| compound | symmetry | theory | remark | result |
|---|---|---|---|---|
| NpAsS | P4/nmm, No. 129 | SOGGA | doubtful: it includes the strain energy of another functional's geometry | heat of formation -1.02 eV/atom |
| Ni2PdFe2 | P4/mbm, No. 127 | MACE-MPA-0 (machine-learned potential) | - | volume 12.7 Å³/atom |